Calculated properties

At the HSE level, the B-B pair (BC–BC) in 4H-silicon carbide (4H polytype, charge +1, spin 1/2, on the quasi-cubic site of C and the quasi-cubic site of C, about C1 symmetry, nucleus: C with 4 Si at 1.88 to 1.90 Å, 2.97 Å from the atom with the most spin) (remark: probably depends on the cell's size) shows an isotropic ¹³C hyperfine coupling constant of 20.5 MHz, a dipolar ¹³C hyperfine coupling constant T (A∥ = a<sub>iso</sub> + 2T) of 13.3 MHz, an atomic spin population (Voronoi partitioning) of 0.128 electrons, a local s-channel spin population (PAW-sphere projection) of 0.005 electrons and an integrated p spin density inside the atomic PAW sphere of 0.078 electrons. At the HSE level, a substitutional Cl dopant (ClC) in diamond (carbon) (charge -2, spin 1/2, about Cs symmetry, nucleus: C with 3 C at 1.48 to 1.49 Å and 1 Cl at 2.06 Å, with the most spin) shows an isotropic ¹³C hyperfine coupling constant of 181 MHz, a dipolar ¹³C hyperfine coupling constant T (A∥ = a<sub>iso</sub> + 2T) of 61.0 MHz, an atomic spin population (Voronoi partitioning) of 0.510 electrons, a local s-channel spin population (PAW-sphere projection) of 0.035 electrons and an integrated p spin density inside the atomic PAW sphere of 0.332 electrons.